DFT results

[ωB97M-V/SMD//B3LYP-D4 with no outer waters] aqueous conversion of [MoO2(C6H5O7)(OH)]²⁻ (distorted octahedral, singlet, ligand bound by 1 alcohol O and 2 carboxyl O, protonated at carboxyl O) to [MoO2(C6H5O7)(OH)(H2O)]²⁻ (octahedral, singlet, ligand bound by 1 alcohol O and 1 carboxyl O, protonated at carboxyl O), balanced by liquid water; ligand, in any protonation state: citrate (remark: not checked against measurements): change in standard Gibbs free energy at 25 °C = 35.2 kJ/mol